DFT results

- GeSbSe2I (C2/m): r2SCAN+rVV10 Vzz(Sb) -16.5 ×10²¹ V/m², antimony electric field gradient (EFG) asymmetry parameter 0.02, magnitude of the Sb quadrupole coupling constant 217 MHz, highest Sb NQR frequency 65.0 MHz, Vzz(I) -25.9 ×10²¹ V/m², iodine electric field gradient (EFG) asymmetry parameter 0.43
- LaCa2Si4 (Immm): DFT (r2SCAN) λ_dip (reflectance) 540 nm, reflectance at the dip minimum 32 %